DFT results

[r2SCAN+rVV10] As2Se3 (space group #12), Sn on the As site (Sn_As), 4i site, CN = 6 (Se), mean d = 2.68 Å: distance from the Sn atom to its nearest neighbour, Se (charge +1) = 2.67 Å, displacement of the Sn atom from the lattice site (charge +1) = 0.05 Å, distance from the Sn atom to its nearest neighbour, Se (charge 0) = 2.70 Å, displacement of the Sn atom from the lattice site (charge 0) = 0.05 Å